Simulation summary

Within r²SCAN+SOC, Li2 Sr2 Te5 Th1 in C2/m is found to have a calculated smallest direct gap of 1.315 eV.